Simulation summary

DD-PBE0 run on N on O's site in amorphous Ga-Zn oxide (Ga:Zn = 1:2), at an O site originally bonded to Ga at 1.92 Å, Zn at 1.96 Å, Zn at 1.99 Å, Zn at 2.09 Å (remark: a learned potential made the glass; not checked against measurements, and a related check on crystals missed; one site in one model) finished: Ec − ε(−1/+1) = 1.91 eV, ε(−1/+1) − Ev = 1.86 eV
transition-state theory on r2SCAN+rVV10 (no better than guessing on published processes) run on Cu(111) (clean) vs. a-HfO2 (6.7 OH nm⁻²), initial uptake of HfCl4 after the inhibitor (dimethylamino)trimethylsilane (100 Pa; a layer with a one-molecule gap in each cell wherever it stays), precursor gas at 10 Pa (remark: this method missed its lab check on sticking probabilities; first steps on ideal surfaces, not a film's selectivity; one patch of a glass that a learned potential made; the limits are for a further step that takes 1 s or no time; this approach missed its lab check on selectivity; uptake on HfO2 may be too high) finished: lower limit of log_10[R_uptake(Cu(111))/R_uptake(HfO2)] at 150 °C = -3.0, lower limit of log_10[R_uptake(Cu(111))/R_uptake(HfO2)] at 250 °C = -5.5, upper bound of log_10(r_Cu(111)/r_HfO2), r = uptake rate, at 150 °C = 0.0, upper bound of log_10(r_Cu(111)/r_HfO2), r = uptake rate, at 250 °C = 0.0